r2SCAN on HSE06 geometries run on AlN, carbon substitutional on nitrogen adjacent to a germanium substitutional on aluminum, charge -1, spin 1/2, about Cs symmetry, nucleus: Al with 4 N at 1.87 to 1.91 Å, 2.95 Å from the atom with the most spin, mean of 2 alike (remark: this charge is never the stable one; the isotropic part lacks core polarization) finished: ²⁷Al Fermi contact coupling A_iso = -10.9 MHz, ²⁷Al dipolar hyperfine coupling b (A_∥ = a_iso + 2b) = 1.38 MHz
DD-PBE0 on HSE06 geometries run on alpha-Al2O3 in R-3c, interstitial Ir, charge 0, spin 1/2, about C1 symmetry, nucleus: Al with 4 O at 1.76 to 2.01 Å and 1 Ir at 2.18 Å, 2.18 Å from the atom with the most spin (remark: this charge is never the stable one; the isotropic part lacks core polarization) finished: ²⁷Al Fermi contact coupling A_iso = -62.5 MHz, ²⁷Al dipolar hyperfine coupling b (A_∥ = a_iso + 2b) = -1.04 MHz